monoclinic Sc₃Pd₄Zn₂ [C2/m] by TM (remark: doubtful: the cell isn't fully relaxed) => density of states within about 0.2 eV of the Fermi energy 0.494 states/eV per atom
cubic MnSi [Pm3̄m] by r2SCAN-L => density of states within about 0.2 eV of the Fermi energy 1.010 states/eV per atom, Fermi-surface average of v_F 3.791 10⁵ m/s
tetragonal NiAuCuIn [P4₂22] by DFT-r2SCAN => density of states within about 0.4 eV of the Fermi energy 0.402 states/eV per atom, energy per atom referenced to the F4̄3m atomic arrangement -1.107 meV atom⁻¹
orthorhombic Ta₆V₂Pd [Immm], under uniaxial strain of +1.5% in the [010] direction by DFT-r2SCAN => density of states within about 0.2 eV of the Fermi energy 0.867 states/eV per atom, energy relative to the unstrained structure 2.452 meV atom⁻¹, σ_uniaxial (tensile > 0) 2.944 GPa
InAl3N2As2 [R3m] by vdW-DF2 => volume per atom 19.5 Å³ per atom
trigonal Sc₂CI₂ [P3̄m1] by DFT (LDA) => volume per atom 21.8 Å³ per atom
Mo2WRu4Co [C2/m], at 10 GPa by DFT-r2SCAN => volume per atom 13.6 Å³ per atom
KNaMnH6 [P42/mmc] by DFT-PBEsol => ν_VRH 0.322, longitudinal sound velocity v_l (polycrystalline) 3.989 km/s, shear sound speed (polycrystalline) 2.045 km/s, θ_D from the mean sound velocity 292.9 K